Within r2SCAN-D4//ωB97X-D3(BJ), the gas-phase dissociative electron attachment e⁻ + SiMe2F → SiMe2⁻ + F (remark: not checked against measurements) is found to have a thermochemical threshold energy at 0 K of 5.12 eV.
Within HSE06 hybrid DFT, aluminum on the yttrium site (Al_Y) in cubic yttrium oxide (in its lowest form at each charge) (remark: the supercell may bias an open shell's anisotropy; unreliable, as a carrier is only weakly bound; not checked against measurements) is found to have a change in formation energy at a hydrostatic volume change of -1.5% (charge -1, Fermi level at the valence band top) of -141 meV, a change in formation energy at a hydrostatic volume change of +1.5% (charge -1, Fermi level at the valence band top) of 129 meV, a change in formation energy at -2% biaxial strain in the (001) plane in the most favourable orientation (charge -1, Fermi level at the valence band top) of -256 meV, a change in formation energy at +2% biaxial strain in the (001) plane in the most favourable orientation (charge -1, Fermi level at the valence band top) of 78 meV, a change in formation energy at -1% strain under uniaxial stress along [110] in the most favourable orientation (charge -1, Fermi level at the valence band top) of -68 meV and a change in formation energy at +1% strain under uniaxial stress along [110] in the most favourable orientation (charge -1, Fermi level at the valence band top) of -11 meV.
Within binary-encounter-Bethe (BEB) theory on Hartree-Fock orbitals with an ωB97M-V threshold, gaseous SnCl3(OtBu) (name: (tert-butoxo)trichlorotin) (remark: not checked against measurements) is found to have an electron-impact ionization rate coefficient (Maxwellian electrons, kT = 2 eV) of 2.5e-16 m³/s, an electron-impact ionization rate coefficient (Maxwellian electrons, kT = 3 eV) of 2.8e-15 m³/s, an electron-impact ionization rate coefficient (Maxwellian electrons, kT = 5 eV) of 2.3e-14 m³/s and an electron-impact ionization rate coefficient (Maxwellian electrons, kT = 10 eV) of 1.4e-13 m³/s.
Within rev-vdW-DF2, the band of the Hf-O stretch of O bonded to C and Hf (mixed with the torsion of NH2 bonded to Si; one mode per cell) at the reacting site after the step N-H* + Hf(MeCp)2Me(OMe) → N-Hf(MeCp)2(OMe)* + CH4 on β-Si3N4(0001) with 6.0 NH2/nm² and 6.0 NH/nm² (1.5 nm² cell) (remark: the product may have lower forms) is found to have a mean length of the stretching bonds of 1.970 Å.
polar orthorhombic (Pca21) Hf0.5Zr0.5O2 with Gd on 6.25% of the cation sites and compensating vacancies on 1.56% of the O sites (clamped to the polar phase's (111) plane at -1% biaxial strain, in its own lowest orientation, one quasi-random Hf15Zr15Gd2O63 cell) was studied in r2SCAN meta-GGA (remark: not checked against measurements), where its energy relative to the polar Pca21 film equals 0.0 meV per formula unit.
Within LAK on r2SCAN geometries, an H that isn't a hydroxyl's at an O vacancy holding one H (charge 0; with one electron trapped on metals) in amorphous In-Ga oxide (In:Ga = 1:2) (remark: not checked against measurements; a learned potential made the glass; such forms are almost never the stable ones; some sites may ionize in a larger cell) is found to have an isotropic ¹H hyperfine coupling (mean over 7 sites) of 71 MHz, an isotropic ¹H hyperfine coupling (lowest of 7 sites) of 7 MHz, an isotropic ¹H hyperfine coupling (highest of 7 sites) of 164 MHz and a scatter (1σ) of the isotropic ¹H hyperfine coupling (over 7 sites) of 64 MHz.
Within PBE0-D3(BJ)//ωB97X-D3(BJ), the MoOCl⁻ + OH channel of dissociative attachment to MoOCl(OH) in the gas phase (remark: not checked against measurements; a ground state's spin is unsure) is found to have a thermochemical threshold energy at 0 K of 3.16 eV.
Within HSE06 (partly with r2SCAN force constants) + T-matrix and Boltzmann transport, substitutional manganese (Mn_Si) in silicon (Si) (neutral, 3 unpaired electrons) (remark: the same calculation in r2SCAN missed its lab check; leaves out scattering by the defect's spin or reorientation; rough, as its electronic state depends on the k-points) is found to have a lattice thermal conductivity at 300 K (1e17 defects/cm³) of 170 W/(m K), a lattice thermal conductivity at 300 K (1e18 defects/cm³) of 152 W/(m K), a lattice thermal conductivity at 300 K (1e19 defects/cm³) of 106 W/(m K) and a lattice thermal conductivity at 300 K (1e20 defects/cm³) of 45.2 W/(m K).
The reaction O-TaCl4* + H2O → O-TaCl3(OH)* + HCl (co-reactant's ligand exchange; following O-H* + TaCl5 → O-TaCl4* + HCl; the grafted Ta is bonded to one O and one OH of the surface) on a-InGaZnO4 surface, OH coverage 6.9 nm⁻² (1.16 nm² cell) was studied in r2SCAN+rVV10 (remark: not checked against measurements; one patch of a glass that a learned potential made), where its reaction energy (from the separated reactants to the separated products) equals 0.11 eV, its reaction energy (from the separated reactants to the adsorbed products, before desorption) equals -0.32 eV and its desorption energy of the gaseous product equals 0.44 eV.
Si-terminated NbSi2(10-12) with an adlayer of NH (1.53 nm² cell) was studied in optB88-vdW//rev-vdW-DF2 (remark: not checked against measurements; the surface itself rearranges; lies above a mixture of thinner and denser layers in rev-vdW-DF2), where its mean formation energy per adsorbate (11.7 per nm², against NH3(g) and H2(g)) equals -0.64 eV.
Within DFT (PBEsol), an ordered alloy formed by replacing 1 out of every 6 Al atoms with Sc in aluminum nitride (AlN) (P63mc, No. 186) (wurtzite structure, neutral Al5ScN6 cell of symmetry P31m, in tension along [0001], other stresses relaxed) is found to have a true tensile stress (at 15% tensile strain) of 34.7 GPa, a true tensile stress (at 16.8% tensile strain) of 35.5 GPa, a true tensile stress (at 17.5% tensile strain) of 35.6 GPa, a true tensile stress (at 18.1% tensile strain) of 35.3 GPa and a true tensile stress (at 18.8% tensile strain) of 33.7 GPa.
The etch step (*O)3Si(CF3) + H2O(g) → (*O)3Si(OH) + CHF3(g) (H2O replacing CF3) on α-cristobalite SiO2(101) surface with 4.9 single silanols/nm² (1.63 nm² cell) was studied in transition-state theory on HSE06-D3(BJ)//r2SCAN+rVV10 with a ωB97M-V cluster correction (remark: r2SCAN+rVV10 missed its lab check on barriers; a higher saddle may lie on the way), where its log10 of the rate of crossing the barrier in s⁻¹ (from the gas at 1 Torr, per free site, 25 °C) equals -17.1, its log10 of the rate of crossing the barrier in s⁻¹ (from the gas at 1 Torr, per free site, 250 °C) equals -9.0, its log10 of the rate of crossing the barrier in s⁻¹ (from the gas at 1 Torr, per free site, 600 °C) equals -4.6, its log10 of the rate constant of crossing the barrier in s⁻¹ (from the adsorbed state, 25 °C) equals -15.0, its log10 of the rate constant of crossing the barrier in s⁻¹ (from the adsorbed state, 250 °C) equals -3.6 and its log10 of the rate constant of crossing the barrier in s⁻¹ (from the adsorbed state, 600 °C) equals 2.4.